{"compound": "clean (0001) surface of cobalt", "system": "H2 adsorbed on a full inhibitor layer of ethanol (bound by EtOH → C2H5O* + ½ H2; 5.4 per nm²), simulation cell cross-section 1.47 nm²", "method": "r2SCAN+rVV10", "remark": "a bond of the adsorbed molecule is much longer than in the gas", "d_min(H_molecule–Co_surface) [Å]": 1.59, "greatest lengthening of any hydrogen–hydrogen bond in the molecule upon adsorption [%]": 21, "adsorbate net charge from Bader analysis [e]": -0.12}
{"compound": "amorphous HfO2 with 6.7 OH/nm²", "system": "reaction [C2H3O2]* + HfCp(OMe)3 → OMe* + [C2H3O2]Hf(C5H5)(OMe)2* (HfCp(OMe)3 = (cyclopentadienyl)trimethoxohafnium) at a full inhibitor layer of acetic acid (bound by AcOH + OH* → C2H3O2* + H2O; 6.7 per nm²), less one molecule per cell,, simulation cell cross-section 1.19 nm²", "method": "rev-vdW-DF2//r2SCAN+rVV10", "remark": "not checked against measurements; one patch of a glass that a learned potential made", "reaction energy from the separated reactants to the adsorbed products [eV]": -1.05}
{"compound": "c(2×2)-Cl phase on Cu(100), half a monolayer in the fourfold hollow sites", "system": "reaction Mo(CO)6 → Mo(CO)5* + CO* (and then CO leaves to the gas), supercell area 1.01 nm², p_gas = 10 Pa", "method": "transition-state theory on rev-vdW-DF2//r2SCAN+rVV10", "remark": "this method missed its lab check on sticking probabilities", "Arrhenius activation energy of the reaction from the adsorbed state at 250 °C [eV]": 1.46, "base-10 logarithm of the unimolecular rate constant from the adsorbed state in s⁻¹ at 250 °C": -0.7, "base-10 logarithm of the reverse rate coefficient in s⁻¹ at 250 °C": 6.2, "log10 of the reaction probability at 250 °C": -15.2}
{"compound": "α-cristobalite SiO2(101) slab terminated with OCH3 at 4.9 groups/nm²", "system": "reaction OMe* + HfCl4 → Cl* + HfCl3(OMe), simulation cell cross-section 1.63 nm²", "method": "optB88-vdW//r2SCAN+rVV10", "remark": "r2SCAN+rVV10 missed its lab check on barriers", "activation energy E_a referenced to the adsorbed state [eV]": 1.36, "transition-state energy relative to the separated reactants [eV]": 0.32}
{"compound": "TiN(111), with a full layer of F in the places of the next N", "system": "reaction F* + HfCp(NMe2)3 → NMe2* + Hf(C5H5)F(NMe2)2 (HfCp(NMe2)3 = (cyclopentadienyl)tris(dimethylamido)hafnium), 0.93 nm² cell", "method": "optB88-vdW//r2SCAN+rVV10", "remark": "not checked against measurements", "reaction energy from the separated reactants to the adsorbed products [eV]": -0.37, "ΔE, separated reactants → separated products [eV]": 0.53, "gaseous product desorption energy [eV]": 0.90}
{"compound": "amorphous InGaZnO4 with 6.9 OH/nm²", "system": "reaction MoOCl4 → MoOCl3* + Cl*, supercell area 1.16 nm², p_gas = 10 Pa", "method": "transition-state theory on optB88-vdW//r2SCAN+rVV10", "remark": "r2SCAN+rVV10 missed its lab check on sticking probabilities; a higher saddle may lie on the way; includes a rearrangement of the surface; one patch of a glass that a learned potential made; other bonds change too; the adsorbed molecule has a nearly broken bond; the slab has a lower form", "Arrhenius activation energy of the reaction from the adsorbed state at 250 °C [eV]": 0.23, "base-10 logarithm of the unimolecular rate constant from the adsorbed state in s⁻¹ at 250 °C": 9.6, "log10 of the gross forward rate per site in s⁻¹ at 250 °C, not corrected for the reverse reaction": 4.2}
{"compound": "model native oxide of Mo: a-MoO3, 4.1 OH nm⁻²", "system": "reaction Ru(EtCp)2 → C14H17Ru* + H* (by C-H scission; Ru(EtCp)2 = bis(ethylcyclopentadienyl)ruthenium) at a full inhibitor layer of 3-hexyne (bound by hexyne + H* → C6H11*; 2.7 per nm²), simulation cell cross-section 1.46 nm²", "method": "rev-vdW-DF2//r2SCAN+rVV10", "remark": "not checked against measurements; one patch of a glass that a learned potential made", "reaction energy from the separated reactants to the adsorbed products [eV]": 0.12}
{"compound": "Ru(0001)-(1×1)-H with H in fcc sites", "system": "bis(cyclopentadienyl)ruthenium adsorbed, simulation cell cross-section 1.01 nm²", "method": "rev-vdW-DF2//r2SCAN+rVV10", "remark": "not checked against measurements", "energy of molecular adsorption, with negative values meaning bound [eV]": -0.52}
{"compound": "hydroxylated hexagonal La2O3(0001) (10.0 OH/nm²)", "system": "MoCl5 adsorbed, simulation cell cross-section 1.20 nm²", "method": "transition-state theory on r2SCAN+rVV10", "remark": "not checked against measurements; includes a rearrangement of the surface; the slab has a lower form; the surface has many forms, and lower ones may exist", "molecular desorption activation energy from the local Arrhenius slope at 250 °C [eV]": 4.40, "log10(ν_des / s⁻¹) for desorption of the intact molecule at 250 °C": 18.9, "log10 of the first-order rate constant for molecular desorption in s⁻¹ at 150 °C": -33.6, "log10 of the first-order rate constant for molecular desorption in s⁻¹ at 250 °C": -23.5, "log10 of the first-order rate constant for molecular desorption in s⁻¹ at 350 °C": -16.7, "log10 of the first-order rate constant for molecular desorption in s⁻¹ at 450 °C": -11.8}
{"compound": "W(110), with half a layer of O in threefold hollows (2×1)", "system": "reaction Ru(EtCp)2 → Ru(EtCp)* + EtCp* (Ru(EtCp)2 = bis(ethylcyclopentadienyl)ruthenium), 1.13 nm² cell", "method": "optB88-vdW//r2SCAN+rVV10", "remark": "not checked against measurements", "reaction energy to the adsorbed products relative to the separated reactants (annealed surface) [eV]": -1.71}
{"compound": "amorphous Si3N4 with 4.3×10¹⁴ cm⁻² NH2 and 4.3×10¹⁴ cm⁻² NH", "system": "reaction N-H* + Hf(NMe2)4 → N-Hf(NMe2)3* + HNMe2 (Hf(NMe2)4 = tetrakis(dimethylamido)hafnium) at a full inhibitor layer of 1,2-ethanedithiol (bound by ethanedithiol + NH2* → C2H5S2* + NH3; 3.4 per nm²), simulation cell cross-section 1.16 nm²", "method": "optB88-vdW//r2SCAN+rVV10", "remark": "not checked against measurements; an unconfirmed saddle; its edge-sharing tetrahedra may be unusually reactive; one patch of a glass that a learned potential made; the reference layer relaxed to a lower form; the slab has a lower form", "transition-state energy relative to the separated reactants [eV]": 1.06, "activation energy E_a referenced to the adsorbed state [eV]": 2.07, "ΔE‡ shift of the TS level by the inhibitor (inhibited − uninhibited, best site on each) [eV]": 2.00}
{"compound": "hydroxylated monoclinic ZrO2(-111), with 4.5 bridging OH per nm², carrying the product of O-H* + Mo(NMe2)4 → O-Mo(NMe2)3* + HNMe2", "system": "reaction Mo(NMe2)3* + H2 → MoH(NMe2)2* + HNMe2 (with further changes of bonds), simulation cell cross-section 1.33 nm²", "method": "optB88-vdW//r2SCAN+rVV10", "remark": "not checked against measurements; a barrierless path may exist; a bond of the adsorbed molecule is much longer than in the gas; includes a rearrangement of the surface; the precursor's own reaction is doubtful", "activation energy E_a referenced to the adsorbed state [eV]": 0.98}
{"compound": "hydroxylated rutile SnO2(110), with 4.7 terminal OH and 4.7 bridging OH per nm²", "system": "reaction O-H* + MoO2Cl2 → O-MoO2Cl* + HCl at a full inhibitor layer of (dimethylamino)trimethylsilane (bound by SiMe3(NMe2) + H* → SiC3H9* + C2H7N; 2.3 per nm²), less one molecule per cell,, simulation cell cross-section 1.29 nm²", "method": "r2SCAN+rVV10", "remark": "sensitive to the slab's thickness", "length of the reacting H–Cl bond in the transition-state structure [Å]": 1.43, "length of the reacting Mo–O bond in the transition-state structure [Å]": 1.95, "length of the reacting O–H bond in the transition-state structure [Å]": 1.42, "length of the reacting Mo–Cl bond in the transition-state structure [Å]": 2.78}
{"compound": "bare W(110) versus amorphous HfO2 with 6.7 OH per nm²", "system": "initial uptake of tris(methylcyclopentadienyl)yttrium with no inhibitor, precursor at 10 Pa", "method": "transition-state theory on optB88-vdW//r2SCAN+rVV10 (no better than guessing on published processes)", "remark": "r2SCAN+rVV10 missed its lab check on sticking probabilities; first steps on ideal surfaces, not a film's selectivity; one patch of a glass that a learned potential made; this approach missed its lab check on selectivity; uptake on W(110) may be too high", "log10 of the W(110)/HfO2 uptake rate ratio at 150 °C": 0.0, "log10 of the W(110)/HfO2 uptake rate ratio at 250 °C": 0.0, "log10 of the W(110)/HfO2 uptake rate ratio at 350 °C": 0.0}
{"compound": "clean (110) surface of molybdenum", "system": "reaction CoCp2 → Co(C5H5)* + C5H5* (CoCp2 = bis(cyclopentadienyl)cobalt), supercell area 1.12 nm², p_gas = 10 Pa", "method": "transition-state theory on optB88-vdW//r2SCAN+rVV10", "remark": "r2SCAN+rVV10 missed its lab check on sticking probabilities; crowded by its periodic images; from a constrained structure, not a true saddle; the adsorbed molecule has a nearly broken bond; with estimated vibrations", "log10 of net reaction events per site per second at 150 °C, disregarding competing reactions": 0.0, "log10 of net reaction events per site per second at 250 °C, disregarding competing reactions": 2.5, "log10 of net reaction events per site per second at 350 °C, disregarding competing reactions": 3.9, "log10 of net reaction events per site per second at 450 °C, disregarding competing reactions": 4.1}
{"compound": "amorphous Al2O3 with 7.2 OH/nm²", "system": "reaction O-H* + InMe3 → O-InMe2* + CH4 (InMe3 = trimethylindium) at a full inhibitor layer of aniline (bound by aniline + OH* → C6H6N* + H2O; 4.5 per nm²), supercell area 1.11 nm², p_gas = 10 Pa", "method": "transition-state theory on optB88-vdW//r2SCAN+rVV10", "remark": "not checked against measurements; one patch of a glass that a learned potential made; the slab has a lower form; with estimated vibrations", "Arrhenius activation energy of the reaction from the adsorbed state at 250 °C [eV]": 1.46, "base-10 logarithm of the unimolecular rate constant from the adsorbed state in s⁻¹ at 250 °C": -5.0, "base-10 logarithm of the reverse rate coefficient in s⁻¹ at 250 °C": 3.4, "log10 of the reaction probability at 250 °C": -17.1}